DFT results

Nb4Au (C2/m), (100)-oriented surface, 13.4-Å-thick slab; DFT-PBEsol; work function φ: 3.62 eV
AuGeTe4, (100)-oriented film, ca. 10 Å thick, in the ordered crystal's own setting; DFT (r2SCAN); work function φ: 4.96 eV
Zr5S2 (C2/c), (001) surface, 9.6 Å film; DFT (LDA); work function φ: 3.79 eV
Sc2NiAl4Si2, (001)-oriented film, roughly 9 angstroms thick, using the ordered phase's crystallographic axes, outermost scandium atoms replaced by hafnium; DFT-PBEsol; work function φ: 3.62 eV
TiVRuSn (F-43m), (110)-oriented surface, 4.4-Å-thick slab; r2SCAN+D3(BJ); work function φ: 4.27 eV
CaMg5Ga2 (Immm), (010) surface, 12.6 Å film; DFT (r2SCAN); work function φ: 3.23 eV
Hf5C4N (I4/m), (110)-oriented surface, 10.3-Å-thick slab; HSE03 (remark: doubtful); work function φ: 3.36 eV
Sc2PdCu2 (I4/mmm), (100) surface, 9.9 Å film; DFT-PBEsol; work function φ: 3.79 eV